With DFT (PBEsol), we obtain for MgZn3O4 (Pm) (uniaxially strained by -1.5% along [001]) a maximum first-shell O–neighbour separation r_max of 1.988 angstrom and a strain averaged over the two transverse directions of 0.544 %. Calculations on CaGe4O9 (C2) (+1% isotropic strain within the (010) plane) with r2SCAN meta-GGA yield a maximum first-shell O–neighbour separation r_max of 1.925 angstrom and an out-of-plane strain ε⊥ for the (010) orientation of -0.938 %. Calculations on LaZrNO2 (I212121) with r2SCAN meta-GGA yield a maximum first-shell O–neighbour separation r_max of 2.425 angstrom. With HSE06+D3, we obtain for SeO2 (Pmc21) a maximum first-shell O–neighbour separation r_max of 1.791 angstrom. With rVV10, we obtain for C10H24P2O4 (C2/m) (+2% uniaxial strain along [001]) a maximum first-shell O–neighbour separation r_max of 1.270 angstrom and a strain averaged over the two transverse directions of -0.777 %. With r2SCAN meta-GGA, we obtain for CdBiAsO5 (P-1) (+3% isotropic strain within the (001) plane) a maximum first-shell O–neighbour separation r_max of 2.456 angstrom and an out-of-plane strain ε⊥ for the (001) orientation of -1.786 %. Calculations on FeC4O4 (Ibam) with r2SCAN+rVV10 yield a maximum first-shell O–neighbour separation r_max of 1.152 angstrom. With HSE06 hybrid DFT, we obtain for SrZrO3 (Pnma) (+2.4% uniaxial strain along [100]) a maximum first-shell O–neighbour separation r_max of 2.117 angstrom and a strain averaged over the two transverse directions of -0.614 %. Calculations on Nb2O5 (P-1) (at 8 GPa) with HSE06+D3 yield a maximum first-shell O–neighbour separation r_max of 2.201 angstrom and a change in cell volume of -20.32 %. Calculations on CH3F2NOS (P-1) (P = 1 GPa) with r2SCAN+D3(BJ) yield a maximum first-shell O–neighbour separation r_max of 1.415 angstrom and a change in cell volume of -7.410 %. Calculations on Cs2PbO2 (P-1) with r2SCAN meta-GGA yield a maximum first-shell O–neighbour separation r_max of 2.268 angstrom. With r2SCAN meta-GGA, we obtain for moganite (SiO2) (uniaxially strained by +1.5% along [100]) a maximum first-shell O–neighbour separation r_max of 1.623 angstrom and a strain averaged over the two transverse directions of -0.092 %. Calculations on ZrMnO4 (P21/c) (P = 1.5 GPa) with r2SCAN meta-GGA yield a maximum first-shell O–neighbour separation r_max of 2.123 angstrom and a change in cell volume of -0.701 %. Calculations on Hf2MoWO10 (Pm) (+0.5% biaxial strain in the (001) plane) with r2SCAN meta-GGA yield a maximum first-shell O–neighbour separation r_max of 2.164 angstrom and an out-of-plane strain ε⊥ for the (001) orientation of -0.307 %. Calculations on Ca2MnBiO6 (C2/m) (uniaxially strained by -2.4% along [010]) with r2SCAN meta-GGA yield a maximum first-shell O–neighbour separation r_max of 1.953 angstrom and a strain averaged over the two transverse directions of 0.625 %. With HSE06+D3, we obtain for RuO4 (C2/c) (+2% biaxial strain in the (001) plane) a maximum first-shell O–neighbour separation r_max of 1.671 angstrom and an out-of-plane strain ε⊥ for the (001) orientation of -0.929 %. With r2SCAN meta-GGA, we obtain for Sr2TeSeV4O16 (C2/m) (P = 4.5 GPa) a maximum first-shell O–neighbour separation r_max of 1.750 angstrom and a change in cell volume of -9.307 %. With r2SCAN meta-GGA, we obtain for CaPbSn2O6 (Pmm2) (P = 6 GPa) a maximum first-shell O–neighbour separation r_max of 2.076 angstrom and a change in cell volume of -3.651 %. With HSE06 hybrid DFT, we obtain for KSeO4 (P-1) (uniaxially strained by +2.25% along [100]) a maximum first-shell O–neighbour separation r_max of 1.615 angstrom and a strain averaged over the two transverse directions of -0.707 %. With r2SCAN meta-GGA, we obtain for β-Al2TiO5 (uniaxially strained by +1% along [001]) a maximum first-shell O–neighbour separation r_max of 2.158 angstrom and a strain averaged over the two transverse directions of -0.243 %. With r2SCAN meta-GGA, we obtain for Ta2O5 (Pbam) (uniaxially strained by -2% along [100]) a maximum first-shell O–neighbour separation r_max of 2.049 angstrom. Calculations on C29H23OP (Cc) (P = 1 GPa) with rVV10 yield a maximum first-shell O–neighbour separation r_max of 1.512 angstrom and a change in cell volume of -6.087 %. Calculations on InCuO (Cmme) (P = 5 GPa) with DFT (PBEsol) yield a maximum first-shell O–neighbour separation r_max of 1.836 angstrom and a change in cell volume of -13.38 %. Calculations on CaZn2O3 (Immm) (P = 10 GPa) with HSE06 hybrid DFT yield a maximum first-shell O–neighbour separation r_max of 2.074 angstrom and a change in cell volume of -6.449 %.